DFT results

Formula	Theory	Remark	Thermodynamic threshold (T = 0 K) [eV]
gas-phase dissociative electron attachment e⁻ + LaCl2(SMe) → LaCl(SMe) + Cl⁻	ωB97M-V//ωB97X-D3(BJ)	not checked against measurements	1.88
reaction ICl2(g) + e⁻ → ICl⁺(g) + Cl(g) + 2e⁻	B2GP-PLYP-D3(BJ)//ωB97X-D3(BJ)	not checked against measurements	10.77